Q: What does r²SCAN on HSE06 geometries give for a pair made of N substituting for O and the O vacancy in wurtzite OZn (space group P63mc) (charge +2, spin 1/2, about Cs symmetry, nucleus: Zn with 3 O at 1.95 to 1.97 Å and 1 N at 2.06 Å, 2.06 Å from the atom with the most spin, mean of 2 alike) (remark: the isotropic part lacks core polarization)?
A: The isotropic ⁶⁷Zn hyperfine coupling a is -15.2 MHz and the axial ⁶⁷Zn hyperfine coupling b (A∥ = a + 2b) is 7.56 MHz.